Crystal & System & Method & Result \\
\hline
the gas-phase reaction HfI4 + Si(OCH3)(OSiH3)3 → Hf(CH3O)I3 + SiI(OSiH3)3 & second reactant: a molecular model of a methoxy group; surface modeled: silica & ωB97X-D3(BJ) & d(Hf–O) of the new bond in the first product 1.87 Å; first-product Mayer bond order for the newly created Hf–O bond 1.21; Hirshfeld partial charge on the Hf atom of the first product 0.52 e; r_Si–I (new bond in product 2) 2.43 Å; Mayer bond order (MBO) of the newly formed Si–I bond in the second product 1.07; Hirshfeld charge q(Si) at the reaction site of product 2 0.53 e \\
the gas-phase reaction Hf(CH3O)(MeCp)2(CH3) + SiH3NHSiH3 → Hf(N(SiH3)2)(MeCp)2(CH3) + CH3OH & second reactant: a molecular model of an imide bridge; surface modeled: silicon nitride & ωB97X-D3(BJ) & bond length r(Hf–O) (reactant 1, reacting bond) 1.95 Å; Mayer bond order of the reacting Hf-O bond in the first reactant 1.03; Hirshfeld charge q_Hf in reactant 1 0.56 e; r(H-N) for the reacting bond of reactant 2 1.01 Å; Mayer's bond order for the reacting hydrogen-nitrogen bond in the second-listed reactant 0.91 \\
the first transition state in the aqueous cleavage of the Hf-O bond of HfF3-OSi(OH)3 (a cluster model of a silicate of Hf) by HF & 3 further explicit waters, etchant at 1 mol/L, a path on which the metal first binds the new group; at this point: Hf-F forms & B3LYP-D4/C-PCM & length of the Hf–O bond to the leaving group 2.032 Å; imaginary-mode frequency ν$_i$ (magnitude) 94 cm^-1; hafnium–fluorine separation along the forming bond 2.868 Å; ∠(forming bond, bond to LG) 86 degrees \\
first transition state in the aqueous cleavage of the Hf-O bond of Hf(OH)3-OZr(OH)3 (a cluster model of doped or mixed HfO2) by H3PO4 & 3 further explicit waters, etchant at 1 mol/L, a path on which the metal first binds the new group; at this point: Hf-O forms & B3LYP-D4/C-PCM & length of the Hf–O bond to the leaving group 1.963 Å; imaginary-mode frequency ν$_i$ (magnitude) 55 cm^-1; hafnium–oxygen separation along the forming bond 3.306 Å; ∠(forming bond, bond to LG) 79 degrees \\
the third intermediate in the aqueous cleavage of the Hf-O bond of Hf(OH)3-OHf(OH)3 (a cluster model of HfO2) by HF2⁻ & 3 further explicit waters, etchant at 1 mol/L, a path on which the metal first binds the new group; at this point: with the bond whole and a new group other than water on the metal & B3LYP-D4/C-PCM & length of the Hf–O bond to the leaving group 2.204 Å \\
gas-phase reaction Hf(CH3O)(MeCp)2(CH3) + cyclo[NHSiH2NHSiH2] → Hf(NHSiH2NHSiH2OCH3)(MeCp)2(CH3) & second reactant: a molecular model of a silazane ring of two Si; surface modeled: silicon nitride & ωB97X-D3(BJ) & interatomic distance of the former Hf–O bond in the product 4.09 Å; BO_Mayer(Hf–O) of the broken bond in the product 0.00; interatomic distance R(Hf-N) of the newly created bond in the product 2.09 Å; Mayer bond order of the product's new hafnium–nitrogen bond 0.98; interatomic distance R(Si-O) of the newly created bond in the product 1.65 Å; Mayer bond order of the product's new silicon–oxygen bond 1.10 \\
second intermediate in the aqueous cleavage of the Hf-O bond of Hf(OH)3-OTi(OH)3 (a cluster model of doped or mixed HfO2) by H3PO4 & 3 further explicit waters, etchant at 1 mol/L, a path on which the metal first binds the new group; at this point: with the bond whole and a new group other than water on the metal & B3LYP-D4/C-PCM & length of the Hf–O bond to the leaving group 2.174 Å \\
fourth transition state in the aqueous cleavage of the Hf-O bond of Hf(OH)3-OHf(OH)3 (a cluster model of HfO2) by H2O2 (keeping its O-O bond) & 3 further explicit waters, etchant at 1 mol/L, a path on which the metal first binds the new group; at this point: 2 H transfers & B3LYP-D4/C-PCM & length of the Hf–O bond to the leaving group 2.380 Å; imaginary-mode frequency ν$_i$ (magnitude) 781 cm^-1 \\
second transition state in the aqueous cleavage of the Hf-O bond of Hf(OH)3-OHf(OH)3 (a cluster model of HfO2) by HO2⁻ (keeping its O-O bond) & 3 further explicit waters, etchant at 1 mol/L, a path on which the metal first binds the new group; at this point: H transfer & B3LYP-D4/C-PCM & length of the Hf–O bond to the leaving group 2.198 Å; imaginary-mode frequency ν$_i$ (magnitude) 365 cm^-1 \\
gaseous HfOF⁺ & singlet, cation of: fluorooxohafnium & ωB97X-D3(BJ) & R_Hf–O 1.703 Å; R_Hf–F 1.867 Å; F-Hf-O bond angle 107 degrees \\
transition state of the gas-phase reaction Hf(CH3O)3Cp + SiH3NHSiH3 → Hf(N(SiH3)2)(CH3O)2Cp + CH3OH & singlet path; second reactant: a molecular model of an imide bridge; surface modeled: silicon nitride & ωB97X-D3(BJ) & r(Hf–O) for the bond being broken 2.19 Å; MBO(Hf–O) for the breaking bond 0.56; r(H–N) for the bond being broken 1.28 Å; MBO(H–N) for the breaking bond 0.43; interatomic distance R(Hf-N) of the incipient bond 2.34 Å; Mayer's bond order for the nascent hafnium-nitrogen bond 0.47 \\
the product complex of the gas-phase silylation Hf(CH3O)4 + SiH4 → Hf(CH3O)3(SiH3) + CH3OH & singlet & ωB97X-D3(BJ) & Hf–O distance (bond broken in the reaction) 2.35 Å; Mayer bond order (MBO) of the Hf–O bond cleaved during the reaction 0.29; H–Si distance (bond broken in the reaction) 3.75 Å; Mayer bond order (MBO) of the H–Si bond cleaved during the reaction 0.00; Hf-Si bond distance (bond that forms during the reaction) 2.75 Å; Mayer bond order of the new Hf–Si bond made by the reaction 0.86 \\
gaseous Hf(OMe)2⁺ & doublet, cation of: dimethoxohafnium & ωB97X-D3(BJ) & distance from the hafnium centre to a ligand oxygen atom 1.844 Å; ∠O–Hf–O 113 degrees \\
gas-phase reaction Hf(CH3)2Cp2 + SiH3OH → Hf(OSiH3)(CH3)2Cp + CpH & second reactant: a molecular model of a lone silanol, in its smallest model; surface modeled: silica & ωB97X-D3(BJ) & d(Hf–O) of the new bond in the first product 1.95 Å; first-product Mayer bond order for the newly created Hf–O bond 0.97; Hirshfeld partial charge on the Hf atom of the first product 0.69 e; r_H–C (new bond in product 2) 1.11 Å; Mayer bond order (MBO) of the newly formed H–C bond in the second product 0.92 \\
gaseous HfOBr2⁺ & doublet, cation of: dibromooxohafnium & ωB97X-D3(BJ) & R_Hf–O 1.918 Å; distance from the hafnium centre to a ligand bromine atom 2.397 Å; ∠Br–Hf–Br 115 degrees; Br-Hf-O bond angle 107 degrees \\
reactant complex of the gas-phase reaction Hf(CH3O)3Cp + HOSiH2OSiH2OH → Hf(OSiH2OSiH2OH)(CH3O)2Cp + CH3OH & singlet; path: direct proton transfer from the second OH; second reactant: a molecular model of a pair of neighbouring silanols; surface modeled: silica & ωB97X-D3(BJ) & Hf–O distance (bond broken in the reaction) 2.01 Å; Mayer bond order (MBO) of the Hf–O bond cleaved during the reaction 0.86; H–O distance (bond broken in the reaction) 0.98 Å; Hf-O bond distance (bond that forms during the reaction) 2.23 Å; Mayer bond order of the new Hf–O bond made by the reaction 0.39; r(H–O) for the shorter of the bonds formed in the reaction 1.83 Å \\